Calculated properties

| crystal | symmetry | functional | calculated energy band gap [eV] |
|---|---|---|---|
| TiO4S | P2_1/c | r²SCAN+U+rVV10 | 2.28 |